Calculated properties

PBEsol gives SrHfRu4Si4 [C2/m] (biaxial ε∥ = +1.6%, (010) plane) a density of states within about 0.2 eV of the Fermi energy of 0.509 states/eV per atom, a strain energy of 6.283 meV per atom and a mean in-plane stress σ∥ (positive = tensile) of 3.800 GPa.
PBE+D3(BJ) predicts that InGa4P2Sb3 [R3m] (biaxial ε∥ = -1.5%, (0001) plane) has a density of states within about 0.2 eV of the Fermi energy of 0.028 states/eV per atom.
PBEsol gives Ti2SiGe [C2/m] a density of states within about 0.2 eV of the Fermi energy of 0.591 states/eV per atom and a mean magnitude of the group velocity on the Fermi surface of 3.703 10⁵ m/s.
r²SCAN predicts that TaZrTi2N4 [C2/m] has a density of states within about 0.2 eV of the Fermi energy of 0.401 states/eV per atom.
WC gives body-centered cubic gold a density of states within about 0.2 eV of the Fermi energy of 0.298 states/eV per atom and a mean magnitude of the group velocity on the Fermi surface of 13.54 10⁵ m/s.
WC gives Pd2GeSi [Pmn21] a density of states within about 0.2 eV of the Fermi energy of 0.306 states/eV per atom.
r²SCAN gives rock-salt protactinium carbide a density of states within about 0.2 eV of the Fermi energy of 0.782 states/eV per atom and a mean magnitude of the group velocity on the Fermi surface of 4.641 10⁵ m/s.
PBEsol gives TiTa2Si6 [C222] (-3% uniaxial strain along [010]) a density of states within about 0.2 eV of the Fermi energy of 0.229 states/eV per atom, a strain energy of 15.67 meV per atom and a σ_uniaxial (tensile > 0) of -12.11 GPa.
rSCAN gives B1 hafnium(III) nitride a density of states within about 0.2 eV of the Fermi energy of 0.302 states/eV per atom and a mean magnitude of the group velocity on the Fermi surface of 10.99 10⁵ m/s.
PBEsol gives K4PtNi [R-3m] (under uniaxial strain of -1% in the [1-100] direction) (remark: doubtful) a density of states within about 0.2 eV of the Fermi energy of 0.716 states/eV per atom and a largest atomic spin magnetic moment of 0.119 Bohr magnetons.
PBEsol gives ZrHfSi2 [Pmmm] (on the lattice of ZrTaSi2) a density of states within about 0.2 eV of the Fermi energy of 0.443 states/eV per atom and a mean magnitude of the group velocity on the Fermi surface of 4.544 10⁵ m/s.
PBE gives PtCu5 [P4/mmm] (lattice fixed to that of NiCu5) a density of states within about 0.2 eV of the Fermi energy of 0.385 states/eV per atom.
PBEsol gives CaPb2 [P63/mmc] (-3% biaxial strain parallel to (0001), zero out-of-plane strain) a density of states within about 0.2 eV of the Fermi energy of 0.498 states/eV per atom, a strain energy of 23.45 meV per atom and a mean in-plane stress σ∥ (positive = tensile) of -4.130 GPa.
PBE+D3(BJ) predicts that TaPtS4 [P2/m] has a density of states within about 0.2 eV of the Fermi energy of 0.573 states/eV per atom.
optB88-vdW gives TaWSe4 [P-6m2] a density of states within about 0.2 eV of the Fermi energy of 0.444 states/eV per atom.
LAK gives Ba2FeNbO6 [P4/mmm] (+1.6% biaxial strain in the (110) plane) a density of states within about 0.2 eV of the Fermi energy of 0.100 states/eV per atom, a DOS spin polarization near EF of -42.38 % and a largest atomic spin magnetic moment of 4.089 Bohr magnetons.